amorphous InGaZnO4 (cooled at 270 K/ps), O atom (bonded to 1 In, 1 Ga and 1 Zn at 1.79 to 2.07 Å), defect-free, quenched sample 4 by r2SCAN (remark: such values missed their lab check; a learned potential made the glass) -> C_Q(¹⁷O) 5.86 MHz, η (EFG) 0.63
the gas-phase reaction SeMe(OiPr) → SeMe + OiPr by r2SCAN-D4//PBE0-D3(BJ) (remark: not checked against measurements) -> bond dissociation enthalpy (BDE) at 298 K 210.8 kJ/mol
(0001) surface of β-Si3N4 bearing 6.0 NH2 and 6.0 NH per square nanometer, band of the antisymmetric deformation of CH3 bonded to C (mixed with the antisymmetric deformation of CH3 bonded to N; scissor of CH2 bonded to C and N; 7 modes per cell) at the reacting site after the step N-H* + Hf(NEtMe)4 → N-Hf(NEtMe)3* + HNEtMe, A_cell = 1.5 nm² by PBEsol (remark: not checked against measurements; the product may have lower forms) -> IIR per cell (E ⊥ surface) 24 km/mol
excess Al atom in non-crystalline Y2O3, charge q = +1, average of all cells by r2SCAN (remark: not checked against measurements; a learned potential made the glass; charge or spin leaves the guest in some cells; a saddle is unconfirmed; a lower path may be missing) -> Em for migration 10 Å away from the lowest-energy site 3.61 eV
N3Ta4 [I4/mmm, tetragonal], W solute, ordered alloy, X-rich limits defined by the elements or vacancy instability, phase diagram restricted to this compound and its elements by RPBE on r2SCAN geometries (remark: not checked against measurements) -> Q_int (equilibrium, Ta-rich, from the most stable site) 9.92 eV, Q_int (equilibrium, N-rich, from the most stable site) 10.00 eV
L21 Cu2InSc, structure optimized with r2SCAN by LAK + Boltzmann transport with a constant relaxation time (remark: the same calculation in r2SCAN missed its lab check on Hall coefficients for a constant mean free path; the mean Hall coefficient's sign depends on the scattering that is assumed) -> low-field Hall coefficient R0 at T = 295 K -0.181 ×10⁻¹⁰ m³/C
Si(100)-(2×1), with one Br on each dimer atom, etch step (*Si)2(*SiBr)SiBr + HBr(g) → (*Si)(*SiBr)SiBr2 + *SiH (HBr breaking the Si-Si back bond), 1.18 nm² cell by RPBE//r2SCAN+rVV10 (remark: r2SCAN+rVV10 missed its lab check on barriers; a higher saddle may lie on the way; other bonds change too; the product probably lies well above its usual form) -> reverse barrier 0.88 eV
GaN (space group P63mc) with 1.39% Ge occupancy of the Ga sites (6.1×10²⁰ Ge atoms per cm³), neutral dopants arranged periodically, fixed undoped r2SCAN cell, without spin-orbit interaction by TASK on r2SCAN geometries (remark: the same calculation in HSE06 missed its lab check) -> calculated Eg(doped) − Eg(undoped), taken between host-like band edges -0.047 eV
the aqueous cleavage of the Ge-O bond of GeF3-OSiH3 (a cluster model of SiGe's oxide) by H2O2 (keeping its O-O bond), 3 further explicit waters, etchant at 1 mol/L, associative path by ωB97M-V/SMD//B3LYP-D4 (remark: this method missed its lab check) -> electronic energy of the pre-reaction complex with respect to the separated reactants -22.8 kJ/mol, electronic energy ΔE of the first intermediate (an adduct) with the separated reactants as zero -77.9 kJ/mol, electronic energy at the second saddle point (forming Ge···O bond) with the separated reactants taken as zero -60.5 kJ/mol, electronic energy of the adduct intermediate IM2 with respect to the separated reactants -85.1 kJ/mol, electronic energy of TS3 (H transfer) relative to the separated reactants -81.2 kJ/mol, electronic energy change from the isolated reactants to intermediate 3 (adduct) -93.1 kJ/mol
the gas-phase oxygen transfer RhCl(PF3) + N2O → RhOCl(PF3) + N2 by r2SCAN-D4//ωB97X-D3(BJ) (remark: the same calculation in ωB97M-V missed its lab check on activation energies) -> 298 K activation enthalpy for the triplet channel measured from the separated-reactant asymptote 34.0 kJ/mol
epitaxial Ti strained to the in-plane lattice of Al(110) by PBEsol (remark: the same calculation in r2SCAN+rVV10 missed its lab check on wetting) -> formation energy per atom of monolayer 1 relative to the unstrained bulk metal (negative = wetting) 0.38 eV, film growth energy per atom for monolayer 2, referenced to the relaxed bulk metal -0.15 eV, film growth energy per atom for monolayer 3, referenced to the relaxed bulk metal 0.04 eV, γ(1 ML/substrate) − γ(bare substrate), with μ_metal = E_bulk 0.54 J/m^2, first-layer binding energy per atom with respect to isolated gas-phase atoms (positive if bound) 5.44 eV, energy cost per atom of placing the first monolayer in the second layer, with the substrate's top layer above it -1.09 eV
amorphous SiO2 surface bearing 4.1 OH groups per nm², reaction [C2F3O2]* + Ru(tmm)(CO)3 → [C2F3O2]Ru(tmm)(CO)2* + CO (Ru(tmm)(CO)3 = tricarbonyl(trimethylenemethane)ruthenium) at a full inhibitor layer of CF3COOH (bound by CF3COOH + OH* → C2O2F3* + H2O; 3.4 per nm²), slab cell with a surface area of 1.45 nm² by ωB97M-V//r2SCAN+rVV10 (remark: not checked against measurements; one patch of a glass that a learned potential made; the slab has a lower form) -> ΔE_rxn (separated reactants → adsorbed products) 0.59 eV, reaction energy from the separated reactants to the separated products 0.90 eV
second saddle point on the path by which F⁻ cleaves the Si–N bond of the SiCN model compound Si(CH3)2(NH2)-NHSiH3 in water, 3 further explicit waters, etchant at 1 mol/L, associative path; at this point: Si-N breaks and H transfer by ωB97M-V/SMD//B3LYP-D4 -> Wiberg bond index of the Si–N bond to the leaving group 0.43, IAO partial charge of the central Si 1.62 e, leaving N atom charge (IAO) -1.06 e
Ge(OH)⁻ + Cl dissociation channel of electron attachment to an isolated GeCl(OH) molecule by CCSD(T)//ωB97X-D3(BJ) (remark: not checked against measurements) -> thermochemical reaction threshold ΔE(0 K) 3.64 eV
monoclinic HfO2 [P21/c, monoclinic], Nb substituting for Hf (Nb_Hf) by HSE06 (remark: this method missed its lab check) -> maximum stable charge state, q_max 1 e, lowest value of q among the stable charge states -1 e
4H-SiC [P63mc], B on Si's site next to O on C's site, in its lowest form at each charge by HSE06 (remark: not checked against measurements) -> formation energy relative to the unstrained crystal at -1.5% hydrostatic volume strain, charge +1, Fermi energy at the valence band edge -144 meV, formation energy relative to the unstrained crystal at +1.5% hydrostatic volume strain, charge +1, Fermi energy at the valence band edge 137 meV, formation enthalpy change of the defect in charge state +1 with -2% equibiaxial strain in the (001) plane, Fermi energy at the valence-band edge -185 meV, formation enthalpy change of the defect in charge state +1 with +2% equibiaxial strain in the (001) plane, Fermi energy at the valence-band edge 270 meV, change in defect formation energy at -1% strain under uniaxial stress along [100] for charge state +1, most favorable orientation, Fermi level at the VBM -67 meV, change in defect formation energy at +1% strain under uniaxial stress along [100] for charge state +1, most favorable orientation, Fermi level at the VBM 31 meV
a shorted capacitor of polar (Pca21) Hf0.5Zr0.5O2 (001) between Mo(110) electrodes, 8 cation planes thick, ordered alloy, bcc Mo strained to fit the film, abrupt single-domain model, polarization counted from cubic fluorite, with La in place of all the outermost cations and 1/2 O removed for each outermost cation at its top interface, polarized toward the top interface, planes counted from the interface that the polarization points away from by r2SCAN+rVV10 (remark: not checked against measurements) -> average cation Bader charge in cation layer 1 2.44 e, average cation Bader charge in cation layer 2 2.67 e, average cation Bader charge in cation layer 3 2.67 e, average cation Bader charge in cation layer 4 2.67 e, average cation Bader charge in cation layer 5 2.67 e, average cation Bader charge in cation layer 6 2.67 e
Cl⁻ formation from gaseous PF2Cl by electron-induced ion-pair dissociation, leaving PF2⁺ by PBE0-D3(BJ)//ωB97X-D3(BJ) (remark: not checked against measurements) -> thermochemical reaction threshold ΔE(0 K) 9.15 eV
dissociation of adsorbed CHCHCHCHC into adsorbed CCHCHCHC and H on Ru(10-11) by rev-vdW-DF2 (remark: not checked against measurements) -> energy change of the surface reaction, each species adsorbed on its own -0.31 eV
bare Mo(110), ordered monolayer of the sulfonic acid C4H10O3S (R-SO3H → RSO3* + ½ H2, R = butyl), 4.09 molecules per nm², 2 per cell by r2SCAN+rVV10 on rev-vdW-DF2 geometries (remark: not checked against measurements) -> energy change per molecule on reaction of the gas with the uncoated surface (negative if energy is released) -3.00 eV, bare-surface work function Φ0 4.77 eV
Zr [P63/mmc, hexagonal], Mo diffusing by the vacancy mechanism, replacing zirconium, with a zirconium-site vacancy as its partner by optB86b-vdW on r2SCAN geometries (remark: not checked against measurements) -> vacancy–solute binding energy, positive for attraction 0.19 eV
the reaction Ni(acac)2* → Ni(CH3C(O)CC(CH3)O)(acac)* + H* on Al/Ni-terminated NiAl(110) precovered with 12.2 Al per nm², 1.64 nm² cell, acac: acetylacetonate by RPBE//rev-vdW-DF2 (remark: an adsorbed state may be short-lived) -> activation energy from the adsorbed reactant 1.44 eV
H2O adsorbate on a bare (001)-oriented slab of β-Mo2N-structured tetragonal W2N, molecular adsorption, coverage 0.68 nm⁻² by vdW-DF2 (remark: the same calculation in r2SCAN+rVV10 missed its lab check; the surface is metastable, as it has a lower form) -> adsorption energy, negative when adsorption is favourable -0.79 eV
amorphous In-Ga-Zn-O (In:Ga:Zn = 1:3:2), Ga atom (bonded to 5 O at 1.89 to 2.03 Å), defect-free, melt-quenched sample 5 by r2SCAN with semicore states (remark: such values missed their lab check; a learned potential made the glass) -> ⁷¹Ga C_Q 21.5 MHz
AsGa [F-43m, cubic], Cu in an interstitial site at the coherent twin boundary with (111) twin plane, rotational twin, charge state +1 by PBEsol on rescaled r2SCAN geometries (VASP) (remark: not checked against measurements; uncertain by about 0.005 eV from the potential step across the fault) -> minimum segregation energy over sites in the planar fault, for the side of the polar fault on which the defect has the lower energy, negative if bound to the fault 0.001 eV
thiophene adsorbed on bare Cu2O(111), coverage 0.81 per nm², intact by r2SCAN+rVV10 (remark: not checked against measurements) -> adsorption energy, negative when adsorption is favourable -1.39 eV
Cs7O [P-6m2], r2SCAN structure by PBEsol + Boltzmann transport with a constant mean free path (remark: the same calculation in r2SCAN missed its lab check) -> apparent Hall density at T = 295 K based on the magnitude of the average RH 0.413 ×10²² cm⁻³, 295 K Hall mobility per nm of MFP 2.37 cm²/Vs
amorphous In-Ga-Zn oxide (In:Ga:Zn = 2:1:1), In atom (neighbours O at 2.08, 2.11, 2.20, 2.20 and 2.32 Å; nearest metal Zn at 3.14 Å; 2.27 Å from the defect) at an O vacancy (charge +1; the missing O was bonded to 2 In and 2 Zn; nearest metals Zn at 2.2 Å, In at 2.2 Å, In at 2.3 Å, Zn at 2.5 Å and Zn at 3.5 Å) by LAK on r2SCAN geometries (remark: not checked against measurements; a learned potential made the glass; it may ionize in a larger cell; the isotropic part lacks core polarization; this form is never the stable one in HSE06) -> A_iso(¹¹⁵In) 851 MHz, smallest-magnitude principal value of the ¹¹⁵In hyperfine tensor 820 MHz, A_mid(¹¹⁵In) (hyperfine principal value of intermediate magnitude) 822 MHz, principal value of A(¹¹⁵In) with the largest magnitude 912 MHz
Si(NHSiH3)(NH2)2-NH2 + HF reaction in water (Si–N bond breaking, silicon nitride cluster model), 3 additional explicit water molecules, 1 M etchant, associative mechanism by PBE0-D3(BJ)/SMD//B3LYP-D4 (remark: this method missed its lab check) -> Gibbs free energy of the reactant complex relative to the separated reactants at 25 °C -6.1 kJ/mol, activation free energy from the separated reactants to the first transition state (Si–F bond formation) at 25 °C 13.4 kJ/mol, relative Gibbs energy of the intermediate adduct (25 °C, separated reactants taken as zero) -46.8 kJ/mol, Gibbs free energy of TS2 (Si–N bond cleavage) relative to the separated reactants at 25 °C -26.5 kJ/mol, Gibbs free energy change from the separated reactants to the product complex at 25 °C -93.0 kJ/mol
isolated neutral C–Ne diatomic system, lowest-energy electronic solution found, vs. two non-interacting atoms by scalar-relativistic Hartree-Fock (remark: not checked against measurements) -> two-body interaction energy at 0.7 Å separation 54.80 eV, two-body interaction energy at 0.8 Å separation 31.79 eV, two-body interaction energy at 0.9 Å separation 19.18 eV, two-body interaction energy at 1 Å separation 12.14 eV, two-body interaction energy at 1.1 Å separation 8.101 eV, two-body interaction energy at 1.2 Å separation 5.664 eV
aqueous equilibrium [CoCl5(H2O)]²⁻ ⇌ [CoCl5(OH)]³⁻ + H⁺ by LC-ωPBE-D3(BJ)/SMD//B3LYP-D4 with no outer waters and a literature proton hydration energy (remark: the same calculation in ωB97M-V/SMD missed its lab check; the method's mean absolute error on like measurements is 4.1 log units; a closed shell was kept, though an open one is lower; a species may have a lower form) -> pKa (25 °C) 19.9
amorphous Ga-Zn oxide (Ga:Zn = 1:5), O atom (bonded to 3 Zn at 1.89 to 1.92 Å), defect-free, quenched sample 1 by r2SCAN (remark: such values missed their lab check; a learned potential made the glass) -> C_Q(¹⁷O) 4.47 MHz, η (EFG) 0.23